First-principles data

Crystal	System	Theory	Remark	Mean energy change per antisite atom on segregation from a substitutional site in bulk CuAl₂ (negative if bound) [eV]
Al substituting for Cu at the asymmetric 37° grain boundary (-4 -3 5)/(-1 0 1) in θ-CuAl2	lowest arrangement found, 1.73 antisite atoms per nm²	PBEsol	not checked against measurements	-0.66